Within HSE06 hybrid DFT, YMgZrN3 (C2/m) is found to have a theoretical bandgap of 1.60 eV.
Within r2SCAN meta-GGA, NaRuO(AsO4) (C2/c) is found to have a theoretical minimum direct band gap of 0.65 eV.
Within G₀W₀@r2SCAN (with r2SCAN's spin-orbit coupling added), Cd2TeSe (P-4m2, No. 115) is found to have a theoretical direct bandgap Eg,dir (G0W0 with SOC) of 1.30 eV and a smallest vertical gap minus band gap by single-shot GW including spin-orbit effects of 0.00 eV.
Au2RuO5 (Amm2) was studied in r2SCAN meta-GGA, where its ΔEf equals -0.46 eV/atom.